Simulation summary

oxygen vacancy (V_O) in a-In2O3, 180-atom model no. 6; HSE06 + transition-state theory with r²SCAN prefactors (remark: a learned potential made the glass; not checked against measurements; corrected for the glass's own relaxation); Arrhenius activation energy of the defect diffusivity (q = +2, 100–400 °C): 1.30 eV; log D0 (base 10, D0 in cm²/s) from the Arrhenius relation D = D0 exp(-Ea/kT), q = +2, 100 to 400 °C: 0.6
H interstitial in low-density amorphous InGaZnO4 (5.24 g/cm³), 168-atom model no. 8; HSE06 + transition-state theory with r²SCAN prefactors (remark: a learned potential made the glass; the activation energy is too high, to judge by measurements); Arrhenius activation energy of the defect diffusivity (q = +1, 100–400 °C): 1.24 eV; log D0 (base 10, D0 in cm²/s) from the Arrhenius relation D = D0 exp(-Ea/kT), q = +1, 100 to 400 °C: -2.6
interstitial hydrogen in amorphous indium tungsten oxide (In:W = 14:1), averaged across samples; HSE06 + transition-state theory with r²SCAN prefactors (remark: a learned potential made the glass; the activation energy is too high, to judge by measurements on In-Ga-Zn oxides); Arrhenius activation energy of the defect diffusivity (q = +1, 100–400 °C): 1.23 eV
an O vacancy in amorphous In-Ga-Zn oxide (In:Ga:Zn = 2:1:2), 161-atom sample no. 1; r²SCAN + transition-state theory (remark: a learned potential made the glass; not checked against measurements; corrected for the glass's own relaxation); Arrhenius activation energy of the defect diffusivity (q = +2, 100–400 °C): 1.42 eV; log D0 (base 10, D0 in cm²/s) from the Arrhenius relation D = D0 exp(-Ea/kT), q = +2, 100 to 400 °C: -0.8